Simulation summary

splitting of a free SF2Br molecule into neutral SFBr and F fragments | B2GP-PLYP-D3(BJ)//ωB97X-D3(BJ) (remark: not checked against measurements) | bond dissociation energy at 0 K: 2.05 eV
gas-phase dissociation NMe2Pr → (CH3)2NCHCH2CH3 + H, parent molecule: N,N-dimethylpropylamine | ωB97M-V//ωB97X-D3(BJ) (remark: not checked against measurements) | bond dissociation energy at 0 K: 3.87 eV
the gas-phase dissociation GeH3Br → GeH3 + Br | CCSD(T)//ωB97X-D3(BJ) (remark: not checked against measurements) | bond dissociation energy at 0 K: 3.47 eV
the gas-phase dissociation PtI4 → PtI3 + I | ωB97M-V//ωB97X-D3(BJ) (remark: not checked against measurements) | bond dissociation energy at 0 K: 0.95 eV
unimolecular gas-phase decomposition of SnCl(OH) to SnCl + OH | CCSD(T)//ωB97X-D3(BJ) (remark: not checked against measurements) | bond dissociation energy at 0 K: 4.04 eV
gas-phase dissociation SbH2Ph → SbH2 + Ph | CCSD(T)//ωB97X-D3(BJ) (remark: not checked against measurements) | bond dissociation energy at 0 K: 2.82 eV
the gas-phase dissociation TaCl4(dmae) → TaCl3(dmae) + Cl, dmae: 2-dimethylaminoethoxo | PBE0-D3(BJ)//ωB97X-D3(BJ) (remark: not checked against measurements) | bond dissociation energy at 0 K: 3.92 eV
gas-phase dissociation GeH2MeCl → GeHMeCl + H | ωB97M-V//ωB97X-D3(BJ) (remark: not checked against measurements) | bond dissociation energy at 0 K: 3.49 eV
the gas-phase dissociation IrCl3Br → IrCl2Br + Cl | ωB97M-V//ωB97X-D3(BJ) (remark: not checked against measurements; a ground state's spin is unsure) | bond dissociation energy at 0 K: 2.06 eV
splitting of a free SnBr2 molecule into neutral SnBr and Br fragments | ωB97M-V//ωB97X-D3(BJ) (remark: not checked against measurements) | bond dissociation energy at 0 K: 3.24 eV
unimolecular gas-phase decomposition of IrF(CO) to IrF + CO | PBE0-D3(BJ)//ωB97X-D3(BJ) (remark: not checked against measurements; includes a large, rough spin-orbit shift) | bond dissociation energy at 0 K: 3.06 eV
gas-phase dissociation YH(OEt)2 → Y(OEt)2 + H | ωB97M-V//ωB97X-D3(BJ) (remark: not checked against measurements) | bond dissociation energy at 0 K: 3.03 eV
the gas-phase dissociation P(iPr)Cl2 → PCl2 + iPr | CCSD(T)//ωB97X-D3(BJ) (remark: not checked against measurements) | bond dissociation energy at 0 K: 2.87 eV
dissociation of gaseous Si2H6 into two SiH3 fragments | PBE0-D3(BJ)//ωB97X-D3(BJ) (remark: not checked against measurements) | bond dissociation energy at 0 K: 3.16 eV
gas-phase dissociation 4-MeC6H4NH2 → C6H6N (SMILES Nc1cc[c]cc1) + CH3, parent molecule: 4-methylaniline | CCSD(T)//ωB97X-D3(BJ) (remark: not checked against measurements) | bond dissociation energy at 0 K: 4.41 eV
gas-phase dissociation Cu(acac)(NH3) → Cu(acac) + NH3, acac: acetylacetonato | PBE0-D3(BJ)//ωB97X-D3(BJ) (remark: not checked against measurements) | bond dissociation energy at 0 K: 1.19 eV
gas-phase dissociation GeH2Me2 → GeHMe2 + H | r2SCAN-D4//ωB97X-D3(BJ) (remark: not checked against measurements) | bond dissociation energy at 0 K: 3.49 eV
gas-phase dissociation Ge(OEt)3 → Ge(OEt)2 + OEt | ωB97M-V//ωB97X-D3(BJ) (remark: not checked against measurements; a structure keeps a stray imaginary mode) | bond dissociation energy at 0 K: 1.38 eV
gas-phase dissociation GeH3(OiPr) → GeH3 + OiPr | r2SCAN-D4//ωB97X-D3(BJ) (remark: not checked against measurements) | bond dissociation energy at 0 K: 3.49 eV
gas-phase dissociation MoCl4(NEt2) → MoCl3(NEt2) + Cl | B2GP-PLYP-D3(BJ)//ωB97X-D3(BJ) (remark: not checked against measurements) | bond dissociation energy at 0 K: 2.50 eV
splitting of a free SnH2(PH3) molecule into neutral SnH(PH3) and H fragments | r2SCAN-D4//ωB97X-D3(BJ) (remark: not checked against measurements) | bond dissociation energy at 0 K: 2.58 eV
the gas-phase dissociation MnI(CO) → Mn(CO) + I | ωB97M-V//ωB97X-D3(BJ) (remark: not checked against measurements; a ligand is only loosely held, with no true bond) | bond dissociation energy at 0 K: 2.60 eV
gas-phase dissociation Al2Me6 → AlMe3 + AlMe3 | B2GP-PLYP-D3(BJ)//ωB97X-D3(BJ) (remark: not checked against measurements) | bond dissociation energy at 0 K: 0.83 eV
unimolecular gas-phase decomposition of SiCl3(OCH2CF3) to SiCl3 + OCH2CF3 | B2GP-PLYP-D3(BJ)//ωB97X-D3(BJ) (remark: not checked against measurements) | bond dissociation energy at 0 K: 5.02 eV